Compound & Symmetry & Functional & Calculated excess of the least direct gap over the band gap in GLLB-SC [eV] \\
\hline
AgMg2GaTe4 & I-42m & GLLB-SC & 0.00 \\
ZrSnO$_{3}$ & R$\bar{3}$, no. 148 & GLLB-SC & 0.83 \\